Computed values

DFT-r2SCAN run on InRhF6 (space group R-3, #148), ruthenium incorporated on the rhodium sublattice, site fraction 1/4 finished: total magnetization of the cell = 1 μB, largest local magnetic moment (spin contribution) = 0.881 μB
SCAN+rVV10 run on TiN3Cl3 (space group P-1, #2), neutral vacancy on the titanium sublattice, 28-atom supercell finished: total magnetization of the cell = 2 μB, largest local magnetic moment (spin contribution) = 0.394 μB
r2SCAN+rVV10 run on Cs3TeO4F (space group P-43m, #215), neutral vacancy on the tellurium sublattice, 36-atom supercell finished: total magnetization of the cell = 6 μB, largest local magnetic moment (spin contribution) = 1.432 μB
r2SCAN+rVV10 run on KCrSeTe (space group R3m), neutral Te vacancy, 28-atom cell finished: total magnetization of the cell = 23 μB, largest local magnetic moment (spin contribution) = 3.544 μB
DFT-PBEsol run on Fe6PdNi5 (space group Cmmm, #65), neutral vacancy on the iron sublattice (next to 4 Fe, 6 Ni and 2 Pd), 36-atom supercell (remark: doubtful) finished: total magnetization of the cell = 55.22 μB
r2SCAN+rVV10 run on PdSnF6 (space group P-31c), Cr substituting for Pd, 1 in 6 (remark: doubtful: the cells may be in different spin or electronic states, so their differences needn't come from the stated change) finished: total magnetization of the cell = 6 μB
r2SCAN+D3(BJ)-ATM run on YSc3In2N6 (space group C2, #5), mercury incorporated on the indium sublattice (site 1 of 2), 25% Hg substitution finished: total magnetization of the cell = 1 μB, largest local magnetic moment (spin contribution) = 0.182 μB
DFT-PBEsol run on epsilon-FeSi (space group P213), Zn substituting for Si, 1 in 16 (remark: doubtful: the moment doesn't fit the electron count, so bands are partly filled on this k-mesh) finished: total magnetization of the cell = 2.506 μB, largest local magnetic moment (spin contribution) = 0.650 μB
r2SCAN+rVV10 run on SrAu4Sn (space group F-43m), Ni substituting for Au, 1 in 16 finished: total magnetization of the cell = 1.085 μB, largest local magnetic moment (spin contribution) = 0.740 μB
r2SCAN+D3(BJ) run on AgHS (space group Aem2), P substituting for S, 1 in 8 (remark: doubtful: it relaxed to a cell whose proportions differ from the given one's by over 8%) finished: total magnetization of the cell = 0.111 μB, largest local magnetic moment (spin contribution) = 0.029 μB
DFT-PBEsol run on Mn2CoAl (space group F-43m, #216), vanadium incorporated on the manganese sublattice (next to 4 Co and 4 Mn), site fraction 1/16 (remark: doubtful) finished: total magnetization of the cell = 14.01 μB, largest local magnetic moment (spin contribution) = 2.393 μB
DFT (LDA) run on beta-Li3TaO4, germanium incorporated on the tantalum sublattice, site fraction 1/4 finished: total magnetization of the cell = 1 μB, largest local magnetic moment (spin contribution) = 0.431 μB
DFT-r2SCAN run on MnV2ZrO6 (space group R3, #146), neutral hydrogen at an interstitial site, 40-atom supercell finished: total magnetization of the cell = 3 μB, largest local magnetic moment (spin contribution) = 4.251 μB
mBEEF run on AgCuCdSiSe4 (space group I-4, #82), bismuth incorporated on the cadmium sublattice, site fraction 1/4 (remark: doubtful) finished: total magnetization of the cell = 0.185 μB, largest local magnetic moment (spin contribution) = 0.063 μB
rVV10 run on GaAlS3 (space group Cmc21), neutral Al vacancy, 30-atom cell (remark: doubtful: the moment doesn't fit the electron count, so bands are partly filled on this k-mesh) finished: total magnetization of the cell = 2.188 μB, largest local magnetic moment (spin contribution) = 0.352 μB
WC run on Ru2NiCu (space group P4/mmm), Mn substituting for Cu, 1 in 9 (remark: doubtful) finished: total magnetization of the cell = 0.338 μB
DFT-HSE06 run on FeNi2S4 (space group I41/amd, #141), manganese incorporated on the nickel sublattice, site fraction 1/8 (remark: doubtful) finished: total magnetization of the cell = 3.406 μB, largest local magnetic moment (spin contribution) = 3.223 μB
DFT (LDA) run on BeZnTe2 (space group Cm), In substituting for Zn (site 2 of 2), 1 in 8 (remark: doubtful) finished: total magnetization of the cell = 0.319 μB, largest local magnetic moment (spin contribution) = 0.050 μB
r2SCAN+D3(BJ)-ATM run on YSc4In3N8 (space group P2/m, #10), carbon incorporated on the nitrogen sublattice (next to 4 In and 2 Sc), site fraction 1/16 (remark: doubtful: the moment doesn't fit the electron count, so bands are partly filled on this k-mesh) finished: total magnetization of the cell = 0.842 μB, largest local magnetic moment (spin contribution) = 0.335 μB
DFT-r2SCAN run on CuAlTe2 (space group I-42d, #122), molybdenum incorporated on the aluminum sublattice, site fraction 1/8 finished: total magnetization of the cell = 0.999 μB, largest local magnetic moment (spin contribution) = 0.873 μB
MS-B86bl run on ordered In0.625Ga0.375Se0.875S0.125 (space group P1, #1), cadmium incorporated on the gallium sublattice (site 2 of 3), site fraction 1/6 (remark: doubtful: the moment doesn't fit the electron count, so bands are partly filled on this k-mesh) finished: total magnetization of the cell = 0.562 μB, largest local magnetic moment (spin contribution) = 0.035 μB
DFT (LDA) run on MoOCl3 (space group C2), neutral O vacancy, 30-atom cell (remark: doubtful: the moment doesn't fit the electron count, so bands are partly filled on this k-mesh) finished: total magnetization of the cell = 7.728 μB, largest local magnetic moment (spin contribution) = 1.395 μB
DFT-PBEsol run on RbO3I (space group R3m, #160), barium incorporated on the rubidium sublattice, 14.3% Ba substitution (remark: doubtful) finished: total magnetization of the cell = 0.160 μB, largest local magnetic moment (spin contribution) = 0.003 μB
DFT-r2SCAN run on KTaO3 (space group C2/c, #15), neutral vacancy on the tantalum sublattice (4-fold site), 40-atom supercell (remark: doubtful) finished: total magnetization of the cell = 1 μB